Within rev-vdW-DF2, Sn$_{2}$RaAs$_{2}$ [#166] is found to have a density of 6.61 g/cm³, an energy above competing phases of -73 meV/atom and a states at Fermi level of 0.02 per eV per atom.

Within r²SCAN, SnNaAs [#186] is found to have a density of 4.38 g/cm³ and a cohesive energy of 2.82 eV/atom.

Within r²SCAN, GaCuSi$_{2}$As$_{4}$ [#31] is found to have a density of 4.83 g/cm³ and a cohesive energy of 3.62 eV/atom.

ZnBaGe$_{2}$Se$_{6}$ [#1] was studied in PBEsol, where its density equals 5.29 g/cm³.

Within r²SCAN, antifluorite Rb2Te [Fm-3m] is found to have a density of 3.17 g/cm³, an energy above competing phases of -168 meV/atom and a cohesive energy of 2.46 eV/atom. Measurements on Rb2Te (phase not stated) find a density of 3.62 g/cm³ (pycnometric).

BaSi$_{5}$PN$_{9}$ [#31] was studied in r²SCAN, where its density equals 3.81 g/cm³, its energy above competing phases equals 53 meV/atom and its cohesive energy equals 5.70 eV/atom.

AlCuY [#189] was studied in r²SCAN, where its density equals 5.22 g/cm³, its energy above competing phases equals -63 meV/atom, its cohesive energy equals 4.35 eV/atom and its states at Fermi level equals 0.60 per eV per atom.

Within r²SCAN+U, the sodium cobalt titanium oxide Na<sub>2</sub>CoTiO<sub>4</sub> [P2/c, No. 13] is found to have a density of 4.23 g/cm³ and an energy above competing phases of -10 meV/atom.

Within r²SCAN, LuCa$_{2}$N$_{2}$ [#194] is found to have a density of 4.89 g/cm³, an energy above competing phases of 37 meV/atom, a cohesive energy of 4.94 eV/atom and a states at Fermi level of 0.14 per eV per atom.

Li5Cu(CN)6 [P31m] was studied in r²SCAN, where its density equals 1.78 g/cm³ and its cohesive energy equals 5.06 eV/atom.

La2FeAs4 [P21] was studied in r²SCAN, where its density equals 6.29 g/cm³, its energy above competing phases equals 112 meV/atom, its cohesive energy equals 4.43 eV/atom and its states at Fermi level equals 0.42 per eV per atom.

hexagonal Gd$_{2}$O$_{3}$ was studied in r²SCAN, where its density equals 8.48 g/cm³ and its cohesive energy equals 7.00 eV/atom. When Gd2O3 (cubic, Ia-3) is measured, the density is 7.41 g/cm³.